Calculated properties

compound; symmetry; system; experimental value; functional; result
Zr6S; F222; (111) surface; -; r2SCAN; surface energy σ 1.6 J/m²
wurtzite GaN; No. 186; temperature: 300; thermal conductivity = 225 W/(m K) (wurtzite, along c, low defect density, natural isotopes); r2SCAN; lattice contribution to the c-axis thermal conductivity at room temperature from Boltzmann transport theory at the r2SCAN level 231.65 W m-1 K-1
Sb2Te; P-3m1; -; -; r2SCAN+rVV10; theoretical VBM–CBM gap 0.0 eV
Cu2BeSnTe4; No. 82; -; -; r2SCAN+rVV10; "shear modulus of elasticity 28 GPa; Young's modulus 71 GPa"